{"formula": "Si vacancy on Ni/Si-terminated δ-Ni2Si(001)", "case": "unreconstructed surface, lowest-energy termination", "xc": "RPBE + transition-state theory with r²SCAN vibrations", "remark": "the same calculation in r2SCAN missed its lab check on pure metals' adatoms; its lowest form is Si vacancy plus Ni vacancy plus Ni adatom; a lower path may exist; a lower form of the defect may exist; may not be converged with the cell's size; this ideal face wouldn't be stable in equilibrium", "log10[Dd (cm²/s)] across [010] at T = 300 °C": -11.6}
{"formula": "single aluminum adatom on the aluminum/nickel-terminated (211) face of CsCl-structured NiAl", "case": "surface reconstruction not considered", "xc": "PBEsol + transition-state theory with r²SCAN vibrations", "remark": "the same calculation in r2SCAN missed its lab check on pure metals' adatoms", "log₁₀(D∥ / cm² s⁻¹) of the defect at 300 °C, parallel to [01-1]": -13.4, "log10 of the surface mass-transport diffusivity δD (cm³/s) at 100 °C along [01-1], stoichiometric crystal": -30.1, "log10 of the surface mass-transport diffusivity δD (cm³/s) at 300 °C along [01-1], stoichiometric crystal": -22.8, "log10 of the surface mass-transport diffusivity δD (cm³/s) at 400 °C along [01-1], stoichiometric crystal": -20.7}
{"formula": "HfSi2", "sg": "Cmcm", "case": "interstitial Hf", "xc": "r²SCAN + transition-state theory with r²SCAN vibrations", "remark": "this method missed its lab check on diffusion in compounds; its lowest form is Hf on Si's site plus Si interstitial; a lower path may exist", "lg D of the migrating defect in the [001] direction (c axis), D in cm² s⁻¹, 300 °C": -12.4}
{"formula": "ZrSi2", "sg": "Cmcm", "case": "interstitial Zr", "xc": "RPBE + transition-state theory with r²SCAN vibrations", "remark": "the same calculation in r2SCAN missed its lab check on diffusion in compounds; a lower path may exist", "lg D of the migrating defect in the [001] direction (c axis), D in cm² s⁻¹, 300 °C": -7.3}